DFT results

compound & symmetry & case & experimental value & theory & bulk modulus B [GPa] \\
\hline
NaF2 & P21/m & - & - & r²SCAN+rVV10 & 28 \\
orthorhombic lithium aluminum tetrafluoride & Pnc2, No. 30 & - & - & DFT (r2SCAN) & 76 \\
L21 AlCo$_{2}$V & - & - & - & DFT (r2SCAN) & 206 \\
brannerite-type MgV2O6 & C2/m & - & - & r²SCAN+rVV10 & 93 \\
hexagonal Al$_{3}$C$_{4}$HfTa & P$\bar{6}$m2, No. 187 & - & - & DFT-PBE & 206 \\
orthorhombic InNb$_{2}$Ni$_{2}$ & Cmmm, No. 65 & NSP calculation & - & DFT (r2SCAN) & 165 \\
tetragonal F$_{39}$K$_{35}$Pt & P4/m, No. 83 & NSP calculation & - & r²SCAN+rVV10 & 29 \\
CaSiN2 & I-42d & - & - & DFT (r2SCAN) & 150 \\
tetragonal Mn$_{6}$NZn$_{2}$ & I4/mmm, No. 139 & - & - & DFT (r2SCAN) & 81 \\
cubic indium(III) nitride & - & - & InN (wurtzite, P63mc): bulk modulus = 140 GPa (X-ray) & r²SCAN+rVV10 & 143 \\
rhombohedral barium cerium oxide & R$\bar{3}$, No. 148 & - & - & DFT (r2SCAN) & 88 \\
Eu2Lu4Al5 & I4/mmm & - & - & DFT (r2SCAN) & 48 \\
δ-Al$_{3}$Pd$_{2}$ & - & - & - & DFT (r2SCAN) & 141 \\
rhombohedral barium zirconium borate & R$\bar{3}$, No. 148 & - & - & DFT (r2SCAN) & 97 \\
hexagonal CePtSb & P6$_{3}$mc, No. 186 & - & - & DFT (r2SCAN) & 88 \\
hexagonal B$_{2}$MgNi$_{3}$ & P6$_{2}$22, No. 180 & - & - & DFT (r2SCAN) & 208 \\
cubic Li$_{2}$PbYb & Fm$\bar{3}$m, No. 225 & - & - & DFT (r2SCAN) & 34 \\
Li5Zn2Ge2 & P-3m1 & no spin & - & DFT (r2SCAN) & 50 \\
La2Au2ZnGe & Pmmn & no spin & - & DFT (r2SCAN) & 80 \\
Pd5Ag2CdSn2 & R-3m & - & - & DFT (r2SCAN) & 135 \\
orthorhombic NiSi$_{2}$Tm & Cmcm, No. 63 & - & - & DFT-PBE & 128 \\
rhombohedral B$_{4}$Os$_{2}$Re$_{5}$ & R$\bar{3}$m, No. 166 & - & - & DFT (r2SCAN) & 363 \\
orthorhombic AuYZn & Imm2, No. 44 & - & - & DFT (r2SCAN) & 87 \\
orthorhombic ClLi$_{2}$N$_{3}$ & C222, No. 21 & - & - & DFT-PBE & 13 \\